DFT results

| compound | symmetry | system | method | remark | result |
|---|---|---|---|---|---|
| gaseous Rh(EtCp)(C2H4)2⁻ | - | doublet, anion of: (ethylcyclopentadienyl)bis(ethylene)rhodium | ωB97X-D3(BJ) | the ion is at best metastable | Hirshfeld charge on the Rh atom 0.33 e; Hirshfeld charge on the ethylcyclopentadienyl ligand -0.60 e; Hirshfeld charge on each ethylene ligand -0.36 e; Hirshfeld spin population on the Rh atom 0.66; Hirshfeld spin population on the ethylcyclopentadienyl ligand 0.19; Hirshfeld spin population on each ethylene ligand 0.08 |
| O-Ru(EtCp)* on amorphous TiO<sub>2</sub> (4.1 OH nm⁻²) formed from Ru(EtCp)2 and O-H* by EtCpH elimination | - | reaction Ru(EtCp)* + H2 → RuH(EtCp)* + H* (with that H on an atom that held the fragment), 1.46 nm² supercell, gas pressure 10 Pa | transition-state theory on r2SCAN+rVV10 | not checked against measurements; includes a rearrangement of the surface; one patch of a glass that a learned potential made; the adsorbed molecule has a nearly broken bond | Arrhenius activation energy of the reaction from the adsorbed state (250 °C) 0.60 eV; log10 of the prefactor of the reaction from the adsorbed state in s⁻¹ (250 °C) 13.0; log10 of the rate constant of the reaction from the adsorbed state in s⁻¹ (250 °C) 7.3; log10 of the forward rate per site in s⁻¹, ignoring the reverse reaction (250 °C) -0.7 |
| intermetallic RuAl(401) | Pm-3m | unreconstructed, vicinal to Al-ended (100), lowest-energy edge termination in PBEsol at midway chemical potentials, whose least coordinated atom is Al with 6 neighbours, with 0.5 more Al atoms per period than the crystal and its terraces would have | r2SCAN+rVV10 on rescaled PBEsol geometries | not checked against measurements | surface energy (chemical potentials midway between the pure elements' limits) 1.94 J/m² |
| RhO(hfac)* dissociation to RhO* + hfac* on the (111) face of rhodium | - | hfac: hexafluoroacetylacetonate | harmonic transition-state theory on r2SCAN+rVV10//rev-vdW-DF2 | the same calculation in rev-vdW-DF2 missed its lab check on barriers; the slab's lower magnetic state isn't used | log10 of the forward rate constant in s⁻¹ (200 °C) 5.4; log10 of the forward rate constant in s⁻¹ (300 °C) 6.7; log10 of the forward rate constant in s⁻¹ (400 °C) 7.6; log10 of the backward rate constant in s⁻¹ (300 °C, per site at unit coverages) 10.9 |